DFT results

compound, case, functional, remark, result
surface-hydroxylated m-ZrO2(-111) (4.5 OH_br/nm²), "surface O atom (bonded to H and Zr, and to P of the adsorbate; 0.5 Å above the adsorbate-free surface's top heavy atom) beside reacted PCl3 (split into ClP (on O) and 2 × Cl (on Zr)), coverage 0.75 per nm²", r²SCAN on r²SCAN+rVV10 geometries, other products may be lower, "Bader charge of O (ground state) -1.39 e; Bader charge of O (with the core hole, counting its charge) -0.85 e"
"hydroxylated monoclinic HfO2(-111) surface (2.3 terminal OH/nm², 2.3 bridging OH/nm²)", "O atom (in H2O2Zr; bonded to H and Zr) of the adsorbed product of the step O-H* + O-Zr(OH)3* → (O)2Zr(OH)2* + H2O (earlier: ZrCl4 binds at O-H and loses Cl as HCl, then H2O replaces the grafted group's Cl with OH, releasing HCl (three times)), coverage 0.76 per nm²", r²SCAN on r²SCAN+rVV10 geometries, the product may have lower forms, "Bader charge of O (ground state) -1.29 e; Bader charge of O (with the core hole, counting its charge) -0.80 e; adsorbate's gain of Bader electrons with the core hole (which overstates the charge transfer) 0.27"